DFT results

the reaction Rh(CH2CHCH2)(CO)2* → Rh(CH2CHCH2)(CO)* + CO* on Rh(211) precovered with 7.5 NH per nm², 1.07 nm² cell | harmonic transition-state theory on r2SCAN+rVV10//rev-vdW-DF2 (remark: the same calculation in rev-vdW-DF2 missed its lab check on clean surfaces' barriers; the layer rearranges into a higher form than its reference, and a lower one may exist; an earlier saddle may be higher; the slab's lower magnetic state isn't used; may be too fast, as any rise to the separated fragments isn't counted) | log10 of the forward rate constant in s⁻¹ at 200 °C: 12.2 | log10 of the forward rate constant in s⁻¹ at 300 °C: 12.3 | log10 of the forward rate constant in s⁻¹ at 400 °C: 12.3 | log10 of the reactive sticking probability at 300 °C, assuming no blocking by the layer: 0.0
the reaction (CH3)2NNH2* → CH3N(CH2)NH2* + H* on Ru(0001) precovered with 1.3 dmbd per nm², 1.59 nm² cell, dmbd: 2,3-dimethylbutadiene | harmonic transition-state theory on optB88-vdW//rev-vdW-DF2 (remark: the same calculation in rev-vdW-DF2 missed its lab check on clean surfaces' barriers; may be too fast, as any rise to the separated fragments isn't counted) | log10 of the forward rate constant in s⁻¹ at 200 °C: 6.5 | log10 of the forward rate constant in s⁻¹ at 300 °C: 7.6 | log10 of the forward rate constant in s⁻¹ at 400 °C: 8.3
dissociation of adsorbed CH₃C(O)CHC(CH₂)O into adsorbed CH₂C(O)CHC(CH₂)O and H on Ir(100) | harmonic transition-state theory on optB88-vdW//rev-vdW-DF2 (remark: the same calculation in rev-vdW-DF2 missed its lab check on barriers) | log10 of the forward rate constant in s⁻¹ at 200 °C: 7.3 | log10 of the forward rate constant in s⁻¹ at 300 °C: 8.4 | log10 of the forward rate constant in s⁻¹ at 400 °C: 9.1 | log10 of the reverse rate constant in s⁻¹ at 300 °C, per site at unit coverages: 3.6
reaction MoCp2Cl2* → Mo(cyclo[CCHCHCHCH])CpCl2* + H* on Mo(110) precovered with 1.7 (Cp) per nm², lateral cell area: 1.75 nm² | harmonic transition-state theory on rev-vdW-DF2 (remark: this method missed its lab check on clean surfaces' barriers; an adsorbed state may be short-lived; the barrier may be too low, as DFT didn't follow the whole path; may be too fast, as any rise to the separated fragments isn't counted) | log10 of the forward rate constant in s⁻¹ at 200 °C: 11.1 | log10 of the forward rate constant in s⁻¹ at 300 °C: 11.4 | log10 of the forward rate constant in s⁻¹ at 400 °C: 11.6
*SiFCH₃ → *SiCH₃ + *F on the Co/Si-terminated CoSi₂(110) facet | harmonic transition-state theory on r2SCAN+rVV10//rev-vdW-DF2 (remark: the same calculation in rev-vdW-DF2 missed its lab check on barriers) | log10 of the forward rate constant in s⁻¹ at 200 °C: 5.5 | log10 of the forward rate constant in s⁻¹ at 300 °C: 6.7 | log10 of the forward rate constant in s⁻¹ at 400 °C: 7.6 | log10 of the reverse rate constant in s⁻¹ at 300 °C, per site at unit coverages: 3.2
the reaction Al(dmap)I* → AlI* + dmap* on Al-terminated NiAl(100), dmap: 1-dimethylamino-2-propoxide | harmonic transition-state theory on rev-vdW-DF2 (remark: this method missed its lab check on barriers; the barrier may be far too high, as the path may not begin at the reactant's lowest pose; DFT didn't follow the whole path) | log10 of the forward rate constant in s⁻¹ at 200 °C: 5.0 | log10 of the forward rate constant in s⁻¹ at 300 °C: 6.3 | log10 of the forward rate constant in s⁻¹ at 400 °C: 7.3 | log10 of the reverse rate constant in s⁻¹ at 300 °C, per site at unit coverages: 4.8
SiHCl₃(ads) → SiCl₃(ads) + H(ads) on Si-terminated RhSi(011), MnP structure with axes b < a < c, at an F precoverage of 10.1 nm⁻², lateral cell area: 1.58 nm² | harmonic transition-state theory on optB88-vdW//rev-vdW-DF2 (remark: the same calculation in rev-vdW-DF2 missed its lab check on clean surfaces' barriers; the surface itself rearranges; the layer rearranges into a lower form than its reference; the layer has a lower arrangement that the search missed; counts from the reactant's rearranged layer; the top may be too high, as its layer is in a higher form than the reactant's; may include a further rebuilding of the surface; may be too fast, as any rise to the separated fragments isn't counted) | log10 of the forward rate constant in s⁻¹ at 200 °C: 3.8 | log10 of the forward rate constant in s⁻¹ at 300 °C: 5.2 | log10 of the forward rate constant in s⁻¹ at 400 °C: 6.2